## TiK2Br4I2 [C2/m], pressure: 6 GPa
WC results
directional harmonic mean hole mass ⟨1/m_h*⟩⁻¹: 0.614 m₀

## NaAu3ZrTe4 [P-42m], -3.6% biaxial strain in the (100) plane, other dimensions held
r²SCAN results
remark: doubtful
directional harmonic mean hole mass ⟨1/m_h*⟩⁻¹: 0.546 m₀